Computed values

Within r2SCAN, substitutional F at the O site in a-InGaZnO with In:Ga:Zn = 1:3:6 (O site with Ga–O = 1.93 Å and Zn–O = 1.96, 1.99, 2.05 Å before defect formation) (remark: a learned potential made the glass; not checked against measurements; one site in one model) is found to have a reaction energy of filling the O vacancy (negative if favourable) (from ½F2, charge 0 when empty and +1 when filled, Fermi level at the conduction band minimum) of -4.69 eV and a reaction energy of filling the O vacancy (negative if favourable) (from ½F2, charge +2 when empty and +1 when filled, Fermi level at the conduction band minimum) of -4.06 eV.